Calculated properties

chlorinated monoclinic HfO$_2$(-111) surface at a Cl coverage of 9.2 nm⁻², ligand transfer Cl* + Htfac → tfac* + HCl (tfac = trifluoroacetylacetonate), which hands tfac to a top Hf atom (originally bonded to 4 O and 3 Cl), 1.31 nm² supercell by HSE06-D3(BJ)//r2SCAN+rVV10 (remark: r2SCAN+rVV10 missed its lab check on barriers; a higher saddle may lie on the way; a lower path may exist; includes the strain of a crowded layer) → reaction barrier with respect to the adsorbed reactant 1.51 eV, apparent activation barrier relative to the separated reactants 0.93 eV, maximum energy climb along the path through desorption, from any state to a later one 1.51 eV
additional titanium atom in the amorphous Ga$_2$O$_3$ matrix, charge state q = +4, electron chemical potential at midgap, average over the cells' most stable sites by HSE06 on r2SCAN geometries (remark: not checked against measurements; a learned potential made the glass) → solution energy relative to a free Ti atom -11.85 eV
amorphous gallium zinc oxide with an atomic Ga:Zn ratio of 1:2, O atom (bonded to 2 Ga and 1 Zn; 3.18 Å from the defect) at interstitial H (charge -1; as a hydroxyl; nearest metals Zn at 2.4 Å, Zn at 2.6 Å, Zn at 2.6 Å, Zn at 2.6 Å and Zn at 2.7 Å) by HSE06 on r2SCAN geometries (remark: such values missed their lab check; a learned potential made the glass; metals trap two of the electrons, and in HSE06 such forms are almost never as stable as charge +1; includes a lasting rearrangement of the glass) → C_Q (e²qQ/h) of ¹⁷O 5.80 MHz
tellurobismuthite (Bi$_2$Te$_3$), Hf dopant on a Bi site by DD-RSH-CAM + a hydrogenic model with r2SCAN's band mass (remark: spin-orbit coupling matters here, and is left out; less sure for a partly filled d or f shell; this method missed its lab check) → charge-state transition level (+/0) referenced to the VBM 0.70 eV, charge-state transition level (+/0) under the CBM 0.00 eV
amorphous indium zinc oxide with an atomic In:Zn ratio of 1:2, Zn atom (neighbours O at 1.92, 1.93 and 1.95 Å; H at 1.68 Å; nearest metal In at 2.99 Å; 1.68 Å from the defect) at an O vacancy holding two H (charge 0; as two H on metals; the missing O was bonded to 2 In and 1 Zn; nearest metals Zn at 1.8 Å, In at 1.9 Å, In at 2.4 Å, In at 3.1 Å and Zn at 3.6 Å) by r²SCAN (remark: not checked against measurements; a learned potential made the glass; with the core hole its sign may differ) → initial-state Zn 1s core-level binding energy shift relative to the Zn average in the defect-free film 0.69 eV, Zn 1s BE shift (initial state only, same atom, defective minus pristine) 1.13 eV
β-Si$_3$N$_4$(0001) surface with 6.0 NH$_2$ and 6.0 NH groups per nm², Si atom (in a molecule with no bond to the surface; bonded to 2 H and 2 N) of intact adsorbed SiH2(NEt2)2, adsorbed at a surface density of 0.67 × 10¹⁴ per cm² by r2SCAN ΔSCF on r2SCAN+rVV10 geometries (remark: its lab check passed, but had no case like this) → BE(Si 2p3/2) relative to E$_{vac}$ of the surface prior to adsorption (single-line experimental calibration) 105.43 eV, Si 2p3/2 relative binding energy (substrate line set to zero) 0.76 eV, initial-state Si 2p3/2 chemical shift referenced to the substrate signal 0.19 eV, final-state contribution to the Si 2p3/2 core-level shift relative to the substrate peak 0.57 eV
amorphous gallium zinc oxide with an atomic Ga:Zn ratio of 1:1, O atom (bonded to 2 Ga and 1 Zn; 2.92 Å from the defect) at an O vacancy holding one H (charge +1; as H on metal; the missing O was bonded to 2 Ga and 1 Zn; nearest metals Ga at 1.8 Å, Zn at 2.0 Å, Ga at 3.1 Å, Ga at 3.5 Å and Zn at 3.6 Å) by r²SCAN (remark: such values missed their lab check; a learned potential made the glass) → C_Q (e²qQ/h) of ¹⁷O 4.52 MHz, asymmetry η$_Q$ of the quadrupole coupling tensor 0.63
a bilayer of GaSe-type In2SeTe (Te-In-In-Se from the bottom) on GaSe-type In2SeTe (Se-In-In-Te from the bottom) sliding from AbbA BaaB to AbbA CbbC stacking, sites lettered from the bottom, anions in capitals by LDA (remark: not checked against measurements) → lattice constant (fixed at the monolayer value) 4.097 angstrom, sliding barrier out of AbbA BaaB stacking 28.71 meV per unit cell, sliding barrier per area (out of AbbA BaaB stacking) 1.976 meV/Å², E$_b$,slide out of AbbA CbbC stacking 19.79 meV per unit cell, peak interlayer shear stress (out of AbbA BaaB stacking) 375 MPa